W(110) + (2×1)-O(3-fold hollow) at θ = 1/2, tetrakis(dimethylamido)hafnium adsorbed on a full inhibitor layer of (dimethylamino)trimethylsilane (bound by SiMe3(NMe2) → SiC3H9* + C2H6N*; 1.2 per nm²), 1.70 nm² periodic slab model by rev-vdW-DF2//r2SCAN+rVV10 (remark: not checked against measurements) => molecular adsorption energy (negative if bound) -0.76 eV
bare Mo(110), reaction [C3H4F3S]* + MoO2Cl2 → Cl* + [C3H4F3S]MoO2Cl at a full inhibitor layer of CF3C2H4SH (bound by CF3C2H4SH → C3H4SF3* + ½ H2; 5.9 per nm²), 1.54 nm² cell by optB88-vdW//r2SCAN+rVV10 (remark: not checked against measurements; the top may be a constrained point on the way into the layer) => transition-state energy (relative to the separated reactants) 3.26 eV
a-Ta2O5 with a surface OH coverage of 4.7 per nm², reaction [C4H10O3P]* + Ru(tmm)(CO)3 → [C4H10O3P]Ru(tmm)(CO)2* + CO (Ru(tmm)(CO)3 = tricarbonyl(trimethylenemethane)ruthenium) at a full inhibitor layer of butylphosphonic acid (bound by BuPO3H2 + OH* → PC4H10O3* + H2O; 4.7 per nm²), 10 Pa gas pressure, 1.27 nm² cell by transition-state theory on r2SCAN+rVV10 (remark: not checked against measurements; a higher saddle may lie on the way; from a constrained structure, not a true saddle; one patch of a glass that a learned potential made; the slab has a lower form; with estimated vibrations) => Arrhenius activation energy of the reaction from the adsorbed state (250 °C) 2.78 eV, log10 of the rate constant of the reaction from the adsorbed state in s⁻¹ (250 °C) -14.0, log10 of the reverse rate constant in s⁻¹ (250 °C) 10.4, log10 of the reaction probability per collision (250 °C) -27.4
Ru(0001) (clean surface), reaction Ru(tmm)(CO)3 → Ru(tmm)(CO)2* + CO* (Ru(tmm)(CO)3 = tricarbonyl(trimethylenemethane)ruthenium) at a full inhibitor layer of (tert-butyl)(dimethylamino)dimethylsilane (bound by SiMe2(tBu)(NMe2) → SiC8H20N* + ½ H2; 1.9 per nm²), less one molecule per cell,, 1.57 nm² periodic slab model by rev-vdW-DF2//r2SCAN+rVV10 (remark: not checked against measurements; an unconfirmed saddle) => transition-state energy (relative to the separated reactants) -3.17 eV, shift of the transition-state energy by the inhibitor (inhibited less uninhibited surface, each at its best site) 0.17 eV